Calculated properties

Task: estimate the r2SCANh result for Sb_S in CsIrS2 (space group No. 194) (1 in 16) (remark: doubtful: the cells may be in different spin or electronic states, so their differences needn't come from the stated change).
Answer: calculated widest gap near the Fermi level 1.306 eV, calculated gap between filled and empty levels 0.000 eV, net spin moment of the cell 0.500 μB and largest spin moment on one atom 0.099 μB

Q: What does GGA-PBEsol give for monoclinic Hf<sub>2</sub>RuSi<sub>2</sub> (space group C2/m)?
A: The density of states within about 0.4 eV of the Fermi level is 0.485 states/eV per atom.

Task: estimate the GGA-PBEsol result for orthorhombic Au<sub>2</sub>Ag<sub>6</sub>Sb(010) surface (space group Immm) (d<sub>slab</sub> = 4.3 Å) (remark: doubtful).
Answer: work function 4.23 eV

Q: What does HSE06 give for the (11-20) surface of Rb2NaRhBr6 (space group P-3m1) (11.0 Å film)?
A: The calculated smallest direct gap is 2.869 eV.